DFT results

| formula | space group | system | theory | remark | RPBE dissociative adsorption energy of N2 (adjacent fragments) [eV] |
|---|---|---|---|---|---|
| Fe7Mn2Si3(010) surface | Cmcm | - | RPBE | on (010), next to Fe, Mn and Si | -0.67 |
| Al2Fe5Mn(001) surface | P-4m2 | - | RPBE | on (001), next to Al, Fe and Mn | -0.39 |
| GeLaSi3Th(112) surface | Imm2 | - | RPBE | on the Si side of (112), next to La, Si and Th | -0.27 |
| KEuCo4P4 | Cmmm | (010) surface | RPBE | on (010), nearest to P | -0.56 |
| C40 Ge2Ta(11-21) surface | - | - | RPBE | on (11−21), nearest to Ge and Ta | -0.84 |
| AlLuRu(110) surface | Cmcm | - | RPBE | on (110), next to Al and Lu | -1.83 |
| CoCrP(11-21) surface | P-62m | - | RPBE | on the CoP side of (11−21), next to Co and Cr | -1.55 |
| CeOs2B2 | Fddd | (111) surface | RPBE | on (111), nearest to B and Os | -1.09 |